DFT results

corundum (Al$_2$O$_3$), hydrogen interstitial neighboring a hydrogen interstitial ($\mathrm{H_{i}}$–$\mathrm{H_{i}}$), charge -1, spin 1/2, about C1 symmetry, nucleus: Al with 6 O at 1.87 to 2.00 Å and 1 H at 1.91 Å, 1.91 Å from the atom with the most spin / HSE (remark: this charge is never the stable one) / ²⁷Al quadrupolar coupling constant -2.43 MHz / η$_Q$ 0.71 / ∫(ρ↑ − ρ↓) dV over the atom's Voronoi cell 0.004 electrons / atomic s spin population ρ$_s$ (PAW sphere) -0.003 electrons / d-projected spin magnetization within the atom's PAW sphere 0.006 electrons